Computed values

compound, case, functional, remark, energy of adsorption (negative = exothermic) [eV]
"CH₃OH on Ru(0001) precovered with C6H10 (2,3-dimethylbutadiene) at 1.3 per nm²", "1.59 nm² cell, dmbd: 2,3-dimethylbutadiene", rev-vdW-DF2, this method missed its lab check on clean surfaces, -0.63
N₂H₄ adsorbed on CO-precovered Mo(321) with 9.0 CO per nm², 1.11 nm² cell, optB88-vdW//rev-vdW-DF2, the same calculation in rev-vdW-DF2 missed its lab check on clean surfaces; the layer rearranges into a lower form than its reference; the layer has a lower arrangement that the search missed; the search may have missed a lower arrangement of the layer, -2.36